DFT results

compound, space group, system, method, result
SnLa₂SrO₆, "R3, no. 146", "+2% biaxial strain in (0001), no Poisson relaxation", GW (G0W0 from r2SCAN), calculated minimum direct band gap 5.326 eV
Ni₂PdCu₅, "I4/mmm, no. 139", -, AM05+SOC, electronic DOS in a window of about ±0.2 eV centered on the Fermi energy 0.726 states/eV per atom
AuCu3-type Al₃Pu, -, "+4.5% biaxial strain in (001), no Poisson relaxation", DFT (PBEsol), average nearest-neighbour interatomic distance 3.043 angstrom; shortest center-to-vertex distance in the Al coordination polyhedron 3.043 angstrom; largest Al–ligand distance in the first coordination shell 3.109 angstrom
InB₆As₇, "R3, no. 146", -, HSE06 hybrid DFT, V/N 15.2 Å^3/atom